DFT results

When the Pt(PF3)4–purge–SiH3Cl–purge sequence for thermal ALD of PtSi on the Si-terminated PtSi(011) substrate (lattice constants b < a < c) (doses: 10 Pa for 2 s then 100 Pa for 10 s, with 5 s purges) is calculated with a mean-field microkinetic model on optB88-vdW//rev-vdW-DF2 (worse than guessing on published processes) (remark: this model missed its lab check; growth from the precursor alone may be false; some by-products' volatility is assumed; saturation is unsure, as dense layers rebuild the surface; unlimited, CVD-like growth from an endless supply of gas, off the film's composition, with solid PtP2 favoured; not yet steady), the net Pt growth per cycle (200 °C) is 0.17 atoms/nm² and the net Si growth per cycle (200 °C) is 0.0079 atoms/nm².